Calculated properties

According to G0W0@ωB97X-D3(BJ)//ωB97X-D3(BJ), gaseous Ti(CF3)(OMe)3 (name: trimethoxo(trifluoromethyl)titanium) (remark: not checked against measurements) has an EB of occupied level 13 (numbered from the HOMO, degenerate levels grouped) of 22.3 eV, an EB of occupied level 14 (numbered from the HOMO, degenerate levels grouped) of 30.6 eV, an EB of occupied level 15 (numbered from the HOMO, degenerate levels grouped) of 36.7 eV and an EB of occupied level 16 (numbered from the HOMO, degenerate levels grouped) of 39.1 eV.

According to G0W0@ωB97X-D3(BJ)//ωB97X-D3(BJ), gaseous Co(CO)2(NO)(N2) (name: dicarbonyl(dinitrogen)(nitrosyl)cobalt) (remark: not checked against measurements; spin-contaminated) has an EB of occupied level 13 (numbered from the HOMO, degenerate levels grouped) of 16.5 eV, an EB of occupied level 14 (numbered from the HOMO, degenerate levels grouped) of 16.5 eV, an EB of occupied level 15 (numbered from the HOMO, degenerate levels grouped) of 17.0 eV, an EB of occupied level 16 (numbered from the HOMO, degenerate levels grouped) of 17.1 eV, an EB of occupied level 17 (numbered from the HOMO, degenerate levels grouped) of 17.3 eV and an EB of occupied level 18 (numbered from the HOMO, degenerate levels grouped) of 19.3 eV.